Computed values

| Compound | Symmetry | Case | Method | Remark | Result |
|---|---|---|---|---|---|
| gaseous SnH2(NH3) | - | name: amminedihydridotin | binary-encounter-Bethe (BEB) theory on G0W0 levels//ωB97X-D3(BJ) | this method missed its lab check | σ_max (total electron-impact ionization) 9.52 Å² |
| Sc in place of one Al atom 5.4 Å below the Al-terminated Al3Ti(110) surface | - | - | BEEF-vdW on rescaled rev-vdW-DF2 geometries | the same calculation in rev-vdW-DF2 missed its lab check on pure metals | substitutional formation energy E_form (Sc supplied by solid scandium, Al removed to solid aluminum) 1.04 eV |
| uncovered (110) surface of TiO2 with the rutile structure | - | ordered monolayer of the thiol C11H22S (R-SH → RS* + H*, R = undec-10-enyl, H* on a surface anion), 3.49 molecules per nm², 2 per cell | BEEF-vdW on rev-vdW-DF2 geometries | this kind of calculation missed its lab check; sensitive to the slab's thickness; such changes were mostly too negative; protons moved, so the layer isn't quite the equation's product | work function change upon coating (vacuum level shift, no band bending) -0.96 eV |
| In-Ga-Zn oxide (amorphous, 5:1:3 metal atomic ratio) | - | O atom (bonded to 4 In at 2.12 to 2.26 Å), defect-free, quenched sample 5 | LAK on r2SCAN geometries | such values missed their lab check; a learned potential made the glass | C_Q(¹⁷O) -1.40 MHz |
| interstitial O near the interfaces of the ZrO2/SiO2/Si(001) structure | - | 0.2 Å into the amorphous SiO2 from interface 3, the second interface of SiO2 with ZrO2, bonded to 1 O + 2 Zr at charge 0, bonded to 2 Zr at charge -2 | HSE06 | one site in one model; one charge is only metastable; the defect moves or rebonds away from this site; not converged with the cell's size; its depth differs with its charge; this method missed its lab check | ε(0/-1) − E_VBM, Si -0.26 eV; E_CBM(Si) − ε(0/-1) 1.38 eV; trap energy E_T − E_V for the 0/-1 transition, with respect to the a-ZrO2 valence band 3.04 eV; trap level (0/-1) below E_C of a-ZrO2 2.02 eV; trap energy E_T − E_V for the 0/-1 transition, with respect to the a-SiO2 valence band 3.59 eV; trap level (0/-1) below E_C of a-SiO2 3.88 eV |
| elementary step HCOOH* → CHOH* + O* on the Ru(10-15) surface precovered by 2.4 Me-amd nm⁻² | - | 1.69 nm² cell, Me-amd: N,N'-dimethylacetamidinate | RPBE//rev-vdW-DF2 | any barrier to entering the layer is left out | TS energy vs. gas-phase reactant 1.51 eV |
| SiHCl3 adsorbed on bare wurtzite ZnO(10-10) | - | coverage 0.75 per nm², reacted: split into SiHCl2 (on O and Zn) and Cl (on Zn), 1 Si-Cl bond opened | rev-vdW-DF2//r2SCAN+rVV10 | not checked against measurements; other products may be lower | reaction energy for chemisorption from the gas, with reaction at the surface (negative = exothermic) -2.44 eV |
| Al(C2H5)3* → Al(C2H5)2* + C2H5* step on Al-terminated Al3Ta(110) already holding 2.9 N(CH3)2* per nm² | - | 1.4 nm² cell | rev-vdW-DF2 | this method missed its lab check on clean surfaces' barriers; the layer rearranges into a higher form than its reference, and a lower one may exist; any barrier to entering the layer is left out | TS energy vs. gas-phase reactant -0.47 eV |
| pristine monoclinic ZrO2(-111) | - | O atom (bonded to C, and to Zr of the surface) of intact adsorbed CF3COOH, coverage 0.75 per nm² | r2SCAN on r2SCAN+rVV10 geometries | at best metastable, as a reacted form is lower; a bond of the surface opens | ground-state QTAIM charge of O -1.27 e; net Bader charge of the core-ionized oxygen atom, core-hole charge included -0.73 e; core-hole-induced increase in the adsorbate's Bader electron count (overestimates CT) 0.33 |
| tetragonal SrTiO3 | I4/mcm | Os on Ti's site, charge +2, spin 1, about C1 symmetry, nucleus: Sr with 12 O at 2.66 to 2.88 Å, 3.42 Å from the atom with the most spin, mean of 2 alike | HSE06 | some of the distortion may be the host's own | ⁸⁷Sr quadrupole coupling e²Qq/h 9.67 MHz; η_Q 0.43; site spin magnetisation (Voronoi-cell integration) 0.001 electrons |
| CHCHNH2 on Co/Si-terminated CoSi2(110) | - | - | RPBE//rev-vdW-DF2 | the same calculation in rev-vdW-DF2 missed its lab check | ΔE_f (vs. CH4(g), NH3(g), H2(g)) 2.72 eV |
| aqueous-phase reaction of H2O with SiH(SiH3)2-SiH3 (Si cluster model) that breaks the Si-Si bond | - | 4 further explicit waters, in pure water, an alternative to the lowest path found, associative path | ωB97M-V/C-PCM//B3LYP-D4 | this method missed its lab check | maximum Gibbs energy rise from the reactants or any minimum to a later transition state at 25 °C 162.9 kJ mol⁻¹ |
| Si-Si bond oxidation in an aqueous medium with HO2⁻ as the oxidant (silicon represented by a SiF3-SiH2OH cluster) | - | 3 further explicit waters, etchant at 1 mol/L, multistep oxidation | LC-ωPBE-D3(BJ)/SMD//B3LYP-D4 | this method missed its lab check | activation free energy at 25 °C (largest rise from the reactants or any earlier minimum, on or off the pathway) 63.9 kJ mol⁻¹; log10 of the reaction rate per bond in 1/s from the Eyring equation at 25 °C with 1 M etchant 1.6 |
| In-Ga-Zn oxide (amorphous, 2:3:1 metal atomic ratio) | - | O atom (bonded to 2 In, 1 Ga and 1 Zn; 2.74 Å from the defect) at an O vacancy holding one H (charge +1; as H on metal; the missing O was bonded to 1 In, 1 Ga and 1 Zn; nearest metals In at 1.7 Å, Zn at 2.1 Å, Ga at 2.4 Å, In at 3.2 Å and In at 3.4 Å) | r²SCAN | not checked against measurements; a learned potential made the glass; includes a lasting rearrangement of the glass; without the cell's charged background, about 0.2 eV higher per unit of positive charge; with the core hole its sign may differ | O 1s BE shift (initial state only) vs. mean O BE of the defect-free film -0.32 eV; defect-induced initial-state shift in the O 1s binding energy of the same atom 0.06 eV |
| titanium | P63/mmc | vacancy-assisted Na migration, on Ti's site, paired with a vacancy of Ti | r²SCAN | a structure wasn't relaxed in its final electronic state | local magnetic moment on Na in the most stable configuration 0.03 μ_B; defect relaxation volume in the ground state 0.7 Å^3; minimum Na-Ti distance in the ground state 2.85 angstrom |
| complexation reaction [WO2(C2H3O2)(OH)(H2O)2] + C2H4O2 ⇌ [WO2(C2H4O2)2(OH)2] + H2O in aqueous medium | - | ligand, in any protonation state: acetate | DLPNO-CCSD(T)/CBS//B3LYP-D4 plus ωB97M-V/SMD solvation with no outer waters | not checked against measurements, and ωB97M-V/SMD's mean absolute error on binding constants is 9.3 log units | log10 equilibrium constant (25 °C) -1.7 |
| 2H-WSe2 | P63/mmc | vacancy of W, net spin 3 μB at charge -1 and 2 μB at charge -2 | HISS | the spin is unsure; an unsure charge correction | mass-weighted lattice relaxation ΔQ between the -1 and -2 charge states 2.86 amu^½ Å; maximum atomic displacement between charge states -1 and -2 0.17 angstrom |
| Si dangling bond (backed by two C and one N) with B substituted for the Si, near the interface of nitrided SiO2 on 4H-SiC(11-20) | - | 0.7 Å into the 4H-SiC from interface 2 | r²SCAN | one site in one model; shallow levels aren't counted | most stable charge state from the VBM to the CBM of 4H-SiC 0.00 e |
| restructured a-SiO2 terminated by free OH after adsorption of 2.8 HCl molecules per nm² | - | 1.45 nm² cell | r2SCAN+rVV10 | a rebuilt layer, which a real surface needn't reach; one patch of a glass that a learned potential made | mean Cl-Si bond length for added chlorine bonded to 1 Si 2.026 angstrom |
| ordered Hf0.5Zr0.5O2 | Pc | La-for-Zr substitution paired with a Sc-for-Hf substitution (LaZr–ScHf), polar orthorhombic phase, Hf and Zr in alternate (001) planes, charge -1, spin 1/2, about C1 symmetry, nucleus: O with 1 Zr at 2.11 Å, 2 Hf at 2.13 to 2.25 Å and 1 La at 2.46 Å, 4.68 Å from the atom with the most spin | PBEsol on HSE06 geometries | this charge is never the stable one | isotropic ¹⁷O HFCC -2.52 MHz; anisotropic ¹⁷O hyperfine coupling constant b (A∥ = a + 2b) -4.23 MHz; ¹⁷O C_Q -1.34 MHz; site spin magnetisation (Voronoi-cell integration) 0.026 electrons |
| the aqueous equilibrium [TiO(H2O)5]²⁺ + C2H4O3 ⇌ [Ti(C2H3O3)(OH)(H2O)4]²⁺ + H2O | - | ligand, in any protonation state: glycolate | DLPNO-CCSD(T)/CBS//B3LYP-D4 plus ωB97M-V/SMD solvation with no outer waters | not checked against measurements, and ωB97M-V/SMD's mean absolute error on binding constants is 9.3 log units | log10 equilibrium constant (25 °C) -9.3 |
| GaN | P63mc | recoiling N atom, wurtzite structure, bonded to 4 Ga, 192-atom cell at 0 K, kicked about 3° off [000-1], 3° from pointing at a bonded neighbour, on a line that passes 0.1 Å from the Ga atom 1.9 Å ahead, one trajectory after a recoil of 74 eV | RPBE on r2SCAN geometries | not checked against measurements | stored defect energy after relaxation 7.71 eV |
| (100) surface of HfF4 with one extra HfF4 unit | - | reaction Hf* + 4 F* + 4 SiI4(g) → HfI4(g) + 4 SiFI3(g) at the added Hf atom (originally bonded to 6 F), 1.52 nm² cell | r2SCAN+rVV10 | this method missed its lab check on which materials etch | overall reaction energy per atom removed 1.14 eV |
| single Mg adatom on monolayer MoTe2 | - | - | r2SCAN+rVV10 | - | nearest Te neighbor distance in the transition-state geometry of the most favorable hop 3.30 angstrom; adatom z coordinate at the saddle point of the easiest hop, with the clean surface's topmost atom at z = 0 2.77 angstrom; q_Bader at the saddle point of the easiest hop 0.37 e; absolute value of the Hirshfeld-projected spin moment on the adatom, easiest-hop TS 0.00 μ_B |
| gas-phase reaction BCl(NH2)2 + NH3 → B(NH2)3 + HCl | - | - | ωB97X-D3(BJ) | - | distance between the newly bonded B and N atoms in the first product 1.43 angstrom; first-product Mayer bond order for the newly created B–N bond 1.33; first product's Hirshfeld charge on boron 0.20 e; r(H–Cl) for the bond formed in the second product 1.28 angstrom; H–Cl Mayer bond order in the second product (new bond) 0.99 |
| diamond-cubic germanium | Fd-3m | substitutional Hg impurity (HgGe), in its lowest form at each charge | r²SCAN | - | elastic dipole P at charge -2, Fermi level at the valence band maximum, with P_ij = P δ_ij (positive for expansion of the host) 5.4 eV |
| Ga-Zn-O in the amorphous phase (Ga:Zn at. ratio 1:5) | - | O atom (neighbours Zn at 1.84 Å (which has 4 O), Zn at 1.98 Å (4 O), Zn at 1.99 Å (4 O), Zn at 2.09 Å (4 O)), defect-free, quenched sample 5, 1 eV broadening, energy scale calibrated to ZnO's measured peak | r2SCAN with a full core hole | not checked against measurements; a learned potential made the glass | σ_peak (O K-edge absorption, 1st of 3 peaks) 1.11 Mb; O K-edge absorption cross section at the 2nd of 3 peaks 0.63 Mb; σ_peak (O K-edge XAS, peak 3 of 3) 0.44 Mb |
| CO adsorbed on bare Re(0001) | - | coverage 0.95 per nm², intact | rev-vdW-DF2 | the same calculation in r2SCAN+rVV10 missed its lab check | adsorption energy (negative if bound) -2.00 eV |
| single W adatom at a close-packed step on vicinal V(110) | - | - | transition-state theory on PBEsol | the same calculation in r2SCAN+rVV10 missed its lab check on barriers; the adatom is metastable, as it's lower once it enters or rearranges the surface | k_terrace per path for hopping (T = 25 °C) 8.4e+06 s⁻¹; k_terrace per path for hopping (T = 100 °C) 9.7e+07 s⁻¹; k_terrace per path for hopping (T = 250 °C) 1.6e+09 s⁻¹; k_terrace per path for hopping (T = 400 °C) 7.4e+09 s⁻¹ |
| the reaction PtF6(g) + 2 NH3(g) → Pt(s) + N2(g) + 6 HF(g) | - | - | ωB97M-V with measured sublimation enthalpies | this method missed its lab check | enthalpy change of the reaction at 298 K -10.10 eV |
| thermal ALD of Co on Co(0001) from CoCp(CO)2, then chd | - | doses: 10 Pa for 2 s then 100 Pa for 10 s, with 5 s purges, chd: 1,3-cyclohexadiene | a mean-field microkinetic model on rev-vdW-DF2 (worse than guessing on published processes) | this model missed its lab check; may miss an oxide, with no Hubbard U; the model has no sink for the precursor's carbon, so any that stays limits growth; saturation is unsure, as dense layers rebuild the surface; no growth of Co, with solid C favoured; that may be false, as this functional puts deposition too far uphill | net Co loading per cycle at T = 300 °C 0.00 atoms/nm²; net Co loading per cycle at T = 400 °C 0.00 atoms/nm² |
| F absorbed interstitially just under the (110) surface of Nb | - | 1.6 F atoms/nm², most stable site 2.15 to 4.3 Å deep | rev-vdW-DF2 | - | wavenumber ν̃ of the lowest of three localised fluorine vibrations in a static lattice 203 1/cm; middle of three vibrational eigenfrequencies with only the F atom free to move 218 1/cm; F vibrational frequency (highest of three modes, frozen lattice) 536 1/cm |